Computed values

Compound, Symmetry, Method, Mean atomic volume [Å³ per atom]
YScAl2N4, R3m, HSE, 10.5
AgSeO3, #11, rVV10, 14.7
lanthanum lutetium aluminum oxide LaLuAl2O6, #123, r²SCAN, 10.3
ordered Zr0.25Ti1.75O, #156, r²SCAN, 12.7